RhBr3 (C2/m); optB88-vdW//rev-vdW-DF2 (remark: not checked against measurements; has imaginary modes); enthalpy of formation at 298 K from solid Rh and Br<sub>2</sub> gas at 1 bar (harmonic approximation) -0.717 eV per atom
polar orthorhombic (Pca21) HfO<sub>2</sub> with Ca on 6.25% of the cation sites and compensating vacancies on 3.12% of the O sites, single-domain (111) epitaxial film at 0% in-plane biaxial strain, single Hf<sub>30</sub>Ca<sub>2</sub>O<sub>62</sub> SQS, 1 ∥ long axis, 3 ∥ polarization defined relative to the fluorite phase; DFT-LDA (remark: not checked against measurements); second-order elastic constant C44 87 GPa; second-order elastic constant C55 84 GPa; second-order elastic constant C66 117 GPa
clean GaN(0001)-2×2 with Ga adatoms, reaction SiH4(g) → SiH3* + H* (dissociative adsorption; SiH3 goes to the Ga adatom and H to the Ga rest atom) at an adatom and the nearest rest atom (bare Ga and bare Ga), 1.05 nm² cell; r2SCAN+rVV10 (remark: not checked against measurements); pre-reaction adsorption energy, negative when bound -0.57 eV; reaction energy at the most stable site found, from separated reactants to product -1.50 eV
the reactant complex of the gas-phase ligand exchange Pt(MeCp)(CH3)3 + Al(CH3)3 → Pt(CH3)4 + Al(MeCp)(CH3)2, singlet; ωB97X-D3(BJ); r_Pt–C (bond cleaved in the reaction) 2.29 Å; Pt-C MBO (bond broken on reaction) 1.52; r_Al–C (bond cleaved in the reaction) 1.97 Å; Al-C MBO (bond broken on reaction) 1.08; platinum–carbon distance for the bond that the reaction forms 4.04 Å; Mayer bond order for the platinum–carbon bond established in the course of the reaction 0.00